formula, system, method, remark, "base-10 logarithm of the rate constant (s⁻¹) at 800 °C, with the adsorbed state as the initial state", "base-10 logarithm of the rate constant (s⁻¹) at 1000 °C, with the adsorbed state as the initial state"
otherwise Br-covered Si(001) with a (2×1) reconstruction, "reaction SiHCl3(g) → SiHCl2* + Cl* (dissociative adsorption) at the two atoms of one dimer (bare Si and bare Si), A = 2.36 nm² per surface cell", transition-state theory on HSE06-D3(BJ)//r2SCAN+rVV10, r2SCAN+rVV10 missed its lab check on barriers, 10.8, 11.0